DFT results

LDA predicts that VPd₉Zn₂ (#123) has a density of states within about 0.4 eV of the Fermi level of 0.896 states/eV per atom.
GGA-PBEsol gives a (010)-oriented surface of MnFe₃Co₂ (#65) (17.9 Å thick film) a mean distance to the nearest neighbour of 2.402 Å, a distance between the film's outermost nuclei of 15.86 Å and a shortest distance between two atoms of 2.343 Å.
GGA-PBEsol predicts that VMoF₆ (#148) has an elastic constant C44 of 47.70 GPa, a largest spin moment on one atom of 1.852 μB, a Poisson's ratio (Hill average) of 0.124, a longitudinal speed of sound in a polycrystal of 3.901 km/s, a transverse speed of sound in a polycrystal of 2.556 km/s and an elastic Debye temperature of 351.7 K.
HSE06 predicts that a (101)-oriented surface of Ti₂Rh₄Ni₂B (#139) (17.7 Å thick film) has a density of states within about 0.2 eV of the Fermi level of 0.582 states/eV per atom.
HSE06 gives the (100) surface of FeNi4Al (C2/m) (7.6 Å film) a density of states within about 0.2 eV of the Fermi level of 0.310 states/eV per atom, a spin polarisation near the Fermi level of -9.92 % and a largest spin moment on one atom of 3.362 μB.
PBEsol+DMFT gives Ag₂NiAu (#65) a largest lasting moment of a d shell in the paramagnet of 0.487 μB, a largest instantaneous moment of a d shell of 1.012 μB and a mass enhancement of the quasiparticles of 2.388.
MACE-MPA-0+D3(BJ) (machine-learned potential) gives Pb substituting for Sn in MgCu2SnTe4 (I-42m) (1 in 4) a substitution energy of 0.65 eV.
GAM gives substitutional Mn on the Cd site in CdCN₂ (#166) (site fraction 1/13) (remark: doubtful: it includes the strain energy of another functional's geometry) a substitution energy of -0.91 eV.
GGA-PBEsol gives substitutional Mo on the Fe site (next to 8 Co and 4 Ni) in Fe₂Co₃Ni₃ (#115) (site fraction 1/8) a lattice constant a of 3.512 Å, a lattice constant c of 6.913 Å, a mean distance from the doped site to its 12 nearest neighbours of 2.494 Å and a change in volume per atom of 0.738 %.
HSE06+D3(BJ) predicts that Bi₂Sb₄Se₄Te₅ (#1) has a calculated widest gap near the Fermi level of 0.230 eV and a calculated gap between filled and empty levels of 0.230 eV.
r2SCAN+SOC gives Cu₈Al₃ (#12) a density of states within about 0.4 eV of the Fermi level of 0.264 states/eV per atom.
LDA predicts that Sb2SnTe3Se2 (P1) (remark: doubtful: it includes the strain energy of another functional's geometry) has a formation energy of -0.01 eV/atom.
BEEF-vdW gives CsCl-type CoFe a density of states within about 0.4 eV of the Fermi level of 0.837 states/eV per atom, a spin polarisation near the Fermi level of -67.31 % and a largest spin moment on one atom of 2.734 μB. Experimentally, CoFe (Pm-3m) has an ordered moment of 2.9 μB (for Fe, ordered alloy, neutron diffraction and magnetometer).
DD-r2SCANH gives CsTlZn₂Sb₂ (#164) a calculated widest gap near the Fermi level of 0.932 eV and a calculated gap between filled and empty levels of 0.932 eV.
HSE06 predicts that a (100)-oriented surface of Pd₄Au₅ (#139) (4.3 Å thick film) has a work function of 4.83 eV.
HISS gives Cd₃SeTe₂ (#9) a calculated smallest direct gap of 1.748 eV.